First-principles data

When RhPt intermetallic (R3̄m) is calculated with HISS (remark: doubtful: it includes the strain energy of another functional's geometry), the structural energy difference relative to the P4/mmm form is -0.38 meV per atom.